## fluorinated wurtzite ZnO(10-10), with 11.9 F per nm², ligand transfer F* + AlCl(CH3)2 → Cl* + AlF(CH3)2, which hands Cl to a top Zn atom (originally bonded to 4 F and 1 O; already with 1 Cl in place of as many F), 1.34 nm² cell
RPBE//r²SCAN+rVV10 results
remark: not checked against measurements; the surface is metastable, as it has a lower form
most strongly bound state energy found, relative to the isolated reactants: -0.96 eV
reaction energy from the strongest-bound state located to the separated products: 0.45 eV

## α-AlF$_3$(01$\bar{1}$2) (CN = 5 site), ligand transfer F* + Al(CH3)3 → CH3* + AlF(CH3)2, which hands CH3 to a top Al atom (originally bonded to 5 F), 1.92 nm^2 surface supercell
r²SCAN+rVV10 results
remark: not checked against measurements
most strongly bound state energy found, relative to the isolated reactants: -2.42 eV
reaction energy from the strongest-bound state located to the separated products: 3.14 eV

## six-coordinated surface site of GaF$_3$(01$\bar{1}$2), ligand transfer F* + TiCl4 → Cl* + TiFCl3, which hands Cl to a top Ga atom (originally bonded to 6 F), 2.01 nm^2 surface supercell
RPBE//r²SCAN+rVV10 results
remark: not checked against measurements
most strongly bound state energy found, relative to the isolated reactants: 0.02 eV
reaction energy from the strongest-bound state located to the separated products: -0.09 eV

## ($\bar{1}$11) surface of HfF$_4$, ligand transfer F* + SiCl2(CH3)2 → Cl* + SiFCl(CH3)2, which hands Cl to a top Hf atom (originally bonded to 6 F), 1.78 nm^2 surface supercell
RPBE//r²SCAN+rVV10 results
remark: not checked against measurements
most strongly bound state energy found, relative to the isolated reactants: 0.12 eV
reaction energy from the strongest-bound state located to the separated products: -0.22 eV

## six-coordinated surface site of ScF$_3$(100), ligand transfer F* + AlCl(CH3)2 → CH3* + AlFCl(CH3), which hands CH3 to a top Sc atom (originally bonded to 6 F), 1.62 nm^2 surface supercell
RPBE//r²SCAN+rVV10 results
remark: not checked against measurements
most strongly bound state energy found, relative to the isolated reactants: -0.92 eV
reaction energy from the strongest-bound state located to the separated products: 1.65 eV

## β-phase ZrF$_4$($\bar{1}$11), ligand transfer F* + AlCl(CH3)2 → CH3* + AlFCl(CH3), which hands CH3 to a top Zr atom (originally bonded to 6 F), 1.80 nm^2 surface supercell
ωB97M-V//r²SCAN+rVV10 results
remark: not checked against measurements
most strongly bound state energy found, relative to the isolated reactants: -1.69 eV
reaction energy from the strongest-bound state located to the separated products: 2.18 eV